- polar orthorhombic (Pca21) ZrO2 with Ga on 6.25% of the cation sites and compensating vacancies on 1.56% of the O sites, clamped to the polar phase's (001) plane at +1% biaxial strain, in its own lowest orientation, one quasi-random Zr30Ga2O63 cell: r2SCAN+rVV10 (remark: not checked against measurements) film energy relative to the polar orthorhombic phase (Pca2_1) film -4.3 meV per formula unit
- Zn₂SnO₄ (P₄₁₂₂) with 6.25% of the Zn sites occupied by Al (1.5×10²¹ cm⁻³), ordered array of neutral impurities, 6 nearest-neighbor O, pure host's r2SCAN lattice, local symmetry 2, spin-orbit coupling neglected: r2SCAN (remark: not checked against measurements) v_doped/v_undoped (band velocity at the Fermi surface, supercell folding corrected) 0.98, spectral weight of the band crossing E_F after unfolding 98 %, Al-projected weight of the band at E_F 0.5 %, Fermi-surface band character from the original atom on the dopant site, before substitution 1.1 %
- isolated slab with 8 metal-atom layers built from bulk non-polar Pbcn Hf₀.₅Zr₀.₅O₂ in the (011) orientation, orientation given in the axes of a 4.9 × 5.7 × 5.2 Å cell, Hf planes alternating with Zr planes, 3 H₂O per surface, in-plane cell area 38 Å²: r2SCAN+rVV10 (remark: not checked against measurements; sensitive to the arrangement of H) abs. face-to-face vacuum-level offset 0.24 eV, ionisation energy change ΔIE from the bare film (bulk band-edge reference, two-face average) -1.24 eV
- amorphous In-Ga-Zn oxide (In:Ga:Zn = 2:3:1), O atom (bonded to 1 In and 2 Ga; to 2 In and 1 Ga without the defect; 3.81 Å from the defect) at an O vacancy (charge +2; the missing O was bonded to 1 In, 2 Ga and 1 Zn; nearest metals Zn at 2.2 Å, Ga at 2.3 Å, Ga at 2.3 Å, In at 2.5 Å and Ga at 3.3 Å): r2SCAN (remark: not checked against measurements; a learned potential made the glass; includes a lasting rearrangement of the glass; without the cell's charged background, about 0.2 eV higher per unit of positive charge; with the core hole its sign may differ) initial-state contribution to the O 1s binding energy shift from the average over O atoms in the defect-free film -0.17 eV, initial-state O 1s core-level binding energy shift relative to the same atom in the defect-free structure 0.33 eV
- parallel bilayer of Bi2Te3 in AbCaB BcAbC stacking, anion positions in capital letters, lowest atomic plane first: HSE06-D3(BJ) on r2SCAN+rVV10 geometries (remark: not checked against measurements; sensitive to the layer spacing, which this method didn't relax) energy relative to AbCaB CaBcA stacking 266.83 meV per unit cell
- calcium-doped HfO₂ in the polar Pca2_1 phase, Ca on 6.25% of cation sites with compensating V_O on 3.12% of O sites, (001)-oriented film at +2% biaxial strain, single Hf₃₀Ca₂O₆₂ special quasirandom structure, lowest unconstrained polarization-switching path found for 32 formula units: r2SCAN+rVV10 volume per cation site (TS) 34.47 Å3, theoretical bandgap energy (at the transition state) 4.02 eV
- adsorbed SiH₂Cl₂ → adsorbed SiHCl₂ + adsorbed H on Co/Si-terminated CoSi(100) bearing 1.3 iPr-amd ligands per nm², 1.56 nm² cell, iPr-amd: N,N'-diisopropylacetamidinate: harmonic transition-state theory on optB88-vdW//rev-vdW-DF2 (remark: the same calculation in rev-vdW-DF2 missed its lab check on clean surfaces' barriers; it may split as it lands) decadic logarithm of the forward rate coefficient in s⁻¹ at 200 °C 10.8, decadic logarithm of the forward rate coefficient in s⁻¹ at 300 °C 11.3, decadic logarithm of the forward rate coefficient in s⁻¹ at 400 °C 11.6
- 4H-silicon carbide (No. 186), Mg_Si-Fᵢ complex, 4H polytype, charge +1, C1 but nearly Cs symmetry, local vibrational mode: the 3rd highest of 5, mostly of atoms other than the defect's F and Mg, in a phonon gap: r2SCAN (remark: its lab check passed, but had no case like this; the ground state's spin is unsure) harmonic wavenumber 679 cm⁻¹, vibrational frequency in the harmonic approximation with magnesium-26 rather than magnesium-24 in the defect center 678 cm⁻¹
- the reaction OCHC(C)CHO* → CCCHO* + HCO* on Ir(100): RPBE//rev-vdW-DF2 E_TS − E_IS, with the adsorbed reactant as initial state 1.27 eV
- oxidative addition reaction RhCl(CO)₂ + GeH₄ → RhH(GeH₃)Cl(CO)₂ in the gas phase: ωB97X-D3(BJ) q(Rh) (Hirshfeld, reactant 1) 0.27 e, bond distance d(Ge–H) (reactant 2, reacting bond) 1.53 Å, Mayer bond order of the reacting Ge-H bond in the second reactant 0.96, Hirshfeld (stockholder) charge of germanium in the second reactant 0.24 e
- TiSi2 (Cmcm), Ru on Ti's site: r2SCAN (remark: not checked against measurements) solution energy of Ru relative to bulk Ru and bulk Ti 2.01 eV
- elementary step CNH* → CN* + H* on the Al/Cu-terminated θ-CuAl₂(101) surface: rev-vdW-DF2 (remark: a much lower path may exist) r(N···H) of the scissile bond in the transition structure 1.34 Å, rigid-slab imaginary frequency at the first-order saddle point, given as a positive number 1097 cm⁻¹, q_ads(TS), net Bader charge -0.76 e, ZPE difference between transition state and initial state -0.22 eV
- Ge(100)-(2×1) with singly H-capped dimer atoms and 3.1 O/nm² adsorbed, simulation cell with a 1.28 nm² cross-section parallel to the surface: rev-vdW-DF2//r2SCAN+rVV10 (remark: a rebuilt layer, which a real surface needn't reach; r2SCAN+rVV10 missed its lab check on level shifts) shift of the vacuum level from the unmodified surface, relative to the potential deep in the slab 0.19 eV
- hexagonal hafnium (No. 194), migration of the Rh interstitial: r2SCAN Rh magnetic moment at the saddle point 0 Bohr magnetons, transition-state relaxation volume 19.2 Å3, d_min(Rh-Hf) at the TS 2.39 Å
- oxidative attack of aqueous HO₂⁻ on the Si–Sn bond of the SiH₃–SnH₃ cluster model of SiGeSn, 3 additional explicit water molecules, 1 M etchant, stepwise oxidation: ωB97M-V/SMD//B3LYP-D4 (remark: this method missed its lab check; no saddle was found, so a constrained structure stands in for it; in ωB97M-V/SMD it lies below a neighboring minimum, so is no barrier from that side) free energy of the second transition state (Si–Sn bond breaking) relative to the isolated reactants at 25 °C 17.2 kJ mol⁻¹
- monoclinic gallium(III) oxide, point defect Au_Ga, 1 × 10²⁰ charge-neutral defects per cm³ on octahedral gallium sites: HSE06 (partly with r2SCAN force constants) + T-matrix and Boltzmann transport (remark: the same calculation in r2SCAN missed its lab check) average phonon-defect scattering rate at 1.5 THz due to force-constant changes only 0.97 ns⁻¹, average phonon-defect scattering rate at 2 THz due to force-constant changes only 4.0 ns⁻¹, average phonon-defect scattering rate at 3 THz due to force-constant changes only 20 ns⁻¹, average phonon-defect scattering rate at 4 THz due to force-constant changes only 56 ns⁻¹, average phonon-defect scattering rate at 6 THz due to force-constant changes only 63 ns⁻¹